* Ga1 S1, two-dimensional crystal, ε$_{biax}$ = +2.4% in plane: GGA-PBE lowest optical phonon at the zone centre (negative if imaginary) 68.61 cm⁻¹
* S2 Tl1 Y1 in R-3m: r²SCAN lowest optical phonon at the zone centre (negative if imaginary) 47.23 cm⁻¹